Task: estimate the r²SCAN+rVV10 result for the band of the umbrella of CH3 bonded to Si (3 modes per cell) at the reacting site after the step N-H* + SiMe3(NMe2) → N-SiMe3* + HNMe2 on aminated m-HfO$_2$(001) carrying 3.8 μ2-NH$_2$ and 3.8 μ2-OH per nm² (computational cell 1.1 nm² in area) (remark: not checked against measurements; the product may have lower forms).
Answer: IR intensity per cell from the dynamic dipole normal to the surface 12 km/mol

Task: estimate the HSE06 (partly with r²SCAN force constants) + T-matrix and Boltzmann transport result for Be$_{\mathrm{In}}$ in rhombohedral indium gallium zinc oxide (ZnInGaO$_4$) (R3m) (chemically ordered cell, 1E20 defects/cc, each of charge -1, Be relaxes away from the substitutional site, carrier scattering of phonons omitted) (remark: the same calculation in r2SCAN missed its lab check on dopants that give free carriers; the defect's scattering is probably a little low; the real, disordered material conducts heat much less well).
Answer: c-axis lattice thermal conductivity κ$_L$ at 300 K 15.8 W m-1 K-1

Q: What does hybrid DFT (HSE06) give for Al on Si's site next to Hf on Si's site in β-Si3N4 (P63/m) (charge 0, spin 1/2, about Cs symmetry, nucleus: Hf with 5 N at 1.97 to 2.78 Å, part of the defect, 2.02 Å from the atom with the most spin) (remark: the isotropic part lacks core polarization)?
A: The principal component of A(¹⁷⁷Hf) with the smallest absolute value is -15.8 MHz, the intermediate-magnitude principal value of the ¹⁷⁷Hf hyperfine tensor is -31.7 MHz and the largest-magnitude principal value of the ¹⁷⁷Hf hyperfine tensor is -31.9 MHz.

Task: estimate the rev-vdW-DF2 result for SiCl4 adsorbed on Si-terminated C54-TiSi2(111) precovered with 3.3 (Cp) per nm² (slab area 1.82 × 10⁻¹⁴ cm² per cell) (remark: this method missed its lab check on clean surfaces; the clean surface's cell may differ in width).
Answer: weakening of adsorption relative to the clean surface (positive if weaker) -0.03 eV

Q: What does LAK on r²SCAN geometries give for InGaZnO$_4$ (R3m) containing 1.4×10²¹ cm⁻³ of As_Zn defects (11.1% of Zn sites) (crystal with Ga and Zn in separate layers, ordered array of neutral dopants, lattice fixed at undoped r2SCAN, site symmetry 1, no SOC) (remark: the same calculation in HSE06 missed its lab check; another form is close in energy, and other methods may prefer it)?
A: The theoretical E$_g$(charged) − E$_g$(neutral) for the undoped host with as many extra electrons in jellium is 0.017 eV, the blue shift of the absorption edge of the undoped host at the same electron concentration in jellium is 1.343 eV, the electron optical mass in the jellium-doped pure host at equal carrier density is 0.465 mₑ and the intraband plasma frequency of the pure host at equal electron doping with a homogeneous neutralizing background is 2.01 eV.

Task: estimate the DFT (r2SCAN) result for decohesion at a (100) layer of interstitial helium atoms in cubic copper (Cu) (Fm$\bar{3}$m) (Γ_He = 3.92 nm⁻² (1 per 4 primitive 2D cells), cell charge q = 0, cleaved between atomic planes spaced by 1.79 Å).
Answer: normal traction T$_n$ at rigid opening δ = 0.25 Å 9.88 GPa, normal traction T$_n$ at rigid opening δ = 0.45 Å 12.5 GPa, normal traction T$_n$ at rigid opening δ = 0.56 Å 12.8 GPa, normal traction T$_n$ at rigid opening δ = 0.65 Å 12.6 GPa, normal traction T$_n$ at rigid opening δ = 0.9 Å 11.3 GPa and normal traction T$_n$ at rigid opening δ = 1.4 Å 7.40 GPa

Q: What does r²SCAN+rVV10 give for the band of the symmetric C-H stretch of CH3 bonded to N (6 modes per cell) at the reacting site after the step O-H* + Hf(NMe2)4 → O-Hf(NMe2)3* + HNMe2 on Si$_{0.5}$Ge$_{0.5}$(100) with OH bonded to each dimer's Si and H bonded to its Ge, alternating from side to side along the dimer row (computational cell 1.2 nm² in area) (remark: not checked against measurements; one random arrangement of the alloy; the product may have lower forms)?
A: The IR intensity per cell from the dynamic dipole normal to the surface is 66 km/mol.

Task: estimate the G0W0@ωB97X-D3(BJ)//ωB97X-D3(BJ) result for gaseous Zr(OMe)2 (name: dimethoxozirconium) (remark: not checked against measurements; a ground state's spin is unsure; spin-contaminated).
Answer: binding energy of occupied level 7, counted from the highest, with levels of like energy grouped 15.8 eV, binding energy of occupied level 8, counted from the highest, with levels of like energy grouped 22.0 eV, binding energy of occupied level 9, counted from the highest, with levels of like energy grouped 30.0 eV, binding energy of occupied level 10, counted from the highest, with levels of like energy grouped 36.8 eV and binding energy of occupied level 11, counted from the highest, with levels of like energy grouped 37.2 eV

Q: What does hybrid DFT (HSE06) give for Li on Mg's site next to Na on Mg's site in MgO (Fm-3m) (charge 0, spin 1, about C2v symmetry, nucleus: Mg with 6 O at 2.03 to 2.13 Å, 2.03 Å from the atom with the most spin, mean of 2 alike) (remark: HSE06, which gave the structure, may spread the hole too far; the isotropic part lacks core polarization)?
A: The ²⁵Mg principal hyperfine coupling constant of smallest magnitude is 1.49 MHz, the intermediate-magnitude principal value of the ²⁵Mg hyperfine tensor is 2.12 MHz and the ²⁵Mg HFC principal component A$_{ii}$ (largest in magnitude) is 2.14 MHz.

Task: estimate the r²SCAN on HSE06 geometries result for Co$_{\mathrm{Al}}$ in α-alumina (R$\bar{3}$c) (charge +1, spin 1/2, about C3 symmetry, nucleus: O with 4 Al at 1.84 to 1.98 Å, 3.52 Å from the atom with the most spin, mean of 3 alike).
Answer: electric quadrupole interaction constant eQV_zz/h of O-17 2.26 MHz and atomic spin population (Voronoi partitioning) 0.004 electrons

Task: estimate the DFT (r2SCAN) result for Pt_Si + H near the SiO$_2$/Si(001) interface (at a depth of 3.6 Å in the Si from interface 1) (remark: one site in one model; not checked against measurements).
Answer: binding energy (positive = bound) relative to interstitial H located 7.1 Å into the Si, with the Fermi level at the Si valence band maximum 1.07 eV, energy required to move the bound H to an interstitial site 7.1 Å into the Si when the Fermi level lies at mid-gap of Si 1.39 eV and binding energy E$_B$ in the n-type limit (E$_F$ at the Si CBM, reference: H interstitial 7.1 Å into the Si, positive means bound) 1.61 eV

Task: estimate the hybrid DFT (HSE06) result for Si$_{\mathrm{i}}$ in fluorite calcium fluoride (in the lowest-energy configuration along its migration path) (remark: a rival form or path lies close; not checked against measurements).
Answer: minimum principal component of the elastic dipole tensor for q = 0 (positive = expansive) 16.5 eV, second-largest principal component of the elastic dipole tensor for charge state 0 (positive if the defect expands the lattice) 16.8 eV and largest principal value of the elastic dipole tensor in charge state 0 (positive for lattice expansion) 19.4 eV

Q: What does RPBE give for hexagonal boron nitride (BN) (P6$_3$mc) (wurtzite, (10$\bar{1}$0)[$\bar{1}$2$\bar{1}$0] shear, all other stress components relaxed) (remark: not checked against measurements)?
A: The γ$_{eng}$ at τ$_{peak}$ is 22.8 %.

Task: estimate the hybrid DFT (HSE06) result for Os$_{\mathrm{Ga}}$ in wurtzite gallium nitride (P6$_3$mc) (charge 0, spin 1/2, about Cs symmetry, nucleus: Ga with 4 N at 1.95 to 1.96 Å, 3.21 Å from the atom with the most spin) (remark: the isotropic part lacks core polarization).
Answer: smallest-magnitude principal value of the ⁶⁹Ga hyperfine tensor 71.8 MHz, gallium-69 hyperfine parameter along the principal axis of second-strongest coupling 72.5 MHz and ⁶⁹Ga A-tensor eigenvalue of largest magnitude 80.4 MHz

Task: estimate the DD-PBE0 on HSE06 geometries result for the (Sn$_{\mathrm{Si}}$–Sn$_{\mathrm{Si}}$) defect complex in quartz (silica) (P3$_2$21) (charge -1, spin 1/2, about C1 symmetry, nucleus: O with 1 Si at 1.59 Å and 1 Sn at 1.95 Å, 3.04 Å from the atom with the most spin) (remark: a lower, rearranged state exists).
Answer: isotropic part of the ¹⁷O hyperfine tensor -17.9 MHz, axial component of the ¹⁷O hyperfine tensor, (A∥ − A$_{iso}$)/2 -1.78 MHz, electric quadrupole interaction constant eQV_zz/h of O-17 -5.01 MHz and atomic spin population (Voronoi partitioning) 0.011 electrons

Task: estimate the DFT (r2SCAN) result for a Ga atom (neighbours O at 1.81, 1.83 and 1.88 Å; H at 1.56 Å; nearest metal Ga at 2.78 Å; 1.56 Å from the defect) at interstitial H (charge -1; as H on metal; nearest metals Ga at 1.6 Å, Ga at 2.3 Å, Ga at 2.5 Å, Ga at 2.7 Å and Ga at 3.0 Å) in a-InGaZnO (In:Ga:Zn = 2:3:1) (remark: such values missed their lab check; a learned potential made the glass; usually not the lowest form at this charge).
Answer: C_Q (e²qQ/h) of ⁷¹Ga -17.8 MHz and EFG asymmetry parameter η 0.57

Q: What does DFT (r2SCAN) give for the (101) facet of tetragonal niobium trialuminide (NbAl$_3$) (I4/mmm) (stepped D0₂₂ slab (17.5 Å), surface mesh 5.07 × 7.42 Å with 73° between the cell edges, Al atom 0.74 Å below the uppermost atom) (remark: r2SCAN probably overstates the clean faces' magnetism)?
A: The Bader charge is 0.02 e, the minimum Al-Al distance is 2.685 Å and the site-resolved magnetic moment is 0.01 μB.

Q: What does hybrid DFT (HSE06) give for an adjacent Nb-on-W and Cl-on-S substitution pair in suspended monolayer 2H-WS$_2$ (remark: not checked against measurements)?
A: The binding energy (positive means attraction) for neutral defects is 2.18 eV.

Task: estimate the LAK on r²SCAN geometries result for an O atom (bonded to 3 Ga; 2.99 Å from the defect) at an O vacancy (charge +2; the missing O was bonded to 4 Ga; nearest metals Ga at 2.0 Å, Ga at 2.1 Å, Ga at 2.5 Å, Ga at 2.7 Å and Ga at 3.1 Å) in Ga$_2$O$_3$ in the amorphous state (remark: such values missed their lab check; a learned potential made the glass).
Answer: ¹⁷O quadrupolar coupling constant C_Q 5.52 MHz

Task: estimate the PBEsol ΔSCF on r²SCAN+rVV10 geometries result for a C atom (bonded to 2 C and F) of intact adsorbed hexafluorobutadiene on OH-terminated m-ZrO$_2$($\bar{1}$11) (4.5 bridging OH nm⁻²) (surface coverage 0.75 nm⁻²) (remark: its lab check passed, but had no case like this).
Answer: E$_B$(C 1s) (adsorbate-free surface E$_{vac}$ = 0, calibrated to one experimental line) 291.71 eV

Task: estimate the PBEsol on HSE06 geometries result for C on Si's site next to Si on C's site in 4H-SiC (P63mc) (4H polytype, charge +1, spin 1/2, on the hexagonal site of C and the quasi-cubic site of Si, about Cs symmetry, nucleus: C with 1 C at 1.65 Å and 3 Si at 1.90 to 1.96 Å, 2.71 Å from the atom with the most spin, mean of 2 alike).
Answer: ¹³C Fermi contact term a 3.73 MHz, ¹³C anisotropic hyperfine parameter b (A∥ = a + 2b) 1.37 MHz and atomic spin population (Voronoi partitioning) 0.012 electrons

Task: estimate the PBEsol ΔSCF on r²SCAN+rVV10 geometries result for a surface Al atom (bonded to 4 N, and to Ga of the adsorbate; 1.0 Å below the adsorbate-free surface's top heavy atom) beside reacted GaEt3 (split into C4H10Ga (on Al and N) and C2H5 (on Al)) on AlN(10$\bar{1}$0) (clean surface) (surface coverage 1.08 nm⁻²) (remark: its lab check passed, but had no case like this; other products may be lower).
Answer: ΔBE(Al 2p3/2) vs. the substrate peak 0.20 eV

Q: What does hybrid DFT (HSE06) give for an interstitial O atom near the interface of a HfSiO$_4$ layer on Si(001) (interface 2 (lower (001) face of Si, against HfSiO$_4$), 0.5 Å into the Si, coordinated by 3 Si in charge state +2 and by 2 Si in charge state -2) (remark: one site in one model; one charge is only metastable; its rebonding leaves an atom further out short of a bond; this method missed its lab check)?
A: The thermodynamic charge-state transition energy (0/-1) from the top of the silicon valence band is 3.77 eV, the trap depth below the Si conduction band, 0/-1 transition is -2.64 eV, the E(0/-1) − E$_V$, with E$_V$ of amorphous HfSiO$_4$ is 7.10 eV, the conduction band minimum of amorphous HfSiO$_4$ minus the (0/-1) charge transition level is -1.20 eV, the thermodynamic charge-state transition energy (0/-2) from the top of the silicon valence band is 2.37 eV and the trap depth below the Si conduction band, 0/-2 transition is -1.24 eV.

Q: What does r²SCAN+rVV10//rev-vdW-DF2 give for the elementary step Co(CH$_2$CHCH$_2$)(CO)$_3$* → Co(CH$_2$CHCH$_2$)(CO)$_2$* + CO* on CoSi(100) (Co/Si termination) precovered with 5.1 CH$_3$ per nm² (slab area 1.56 × 10⁻¹⁴ cm² per cell) (remark: the same calculation in rev-vdW-DF2 missed its lab check on clean surfaces' barriers; the slab's lower magnetic state isn't used)?
A: The activation energy from the adsorbed reactant is 0.66 eV and the E$_{TS}$ relative to the gas-phase reactant is -0.65 eV.